Simulation summary

- BiNaCs2Br6 (#87), temperature: 300, bands: hse06, carriers: holes, doping: 19: phonons at Γ and the response to a field (r2SCAN+rVV10) static dielectric constant ε_s (AMSET input) 8.2, effective polar-mode energy E_po 16 meV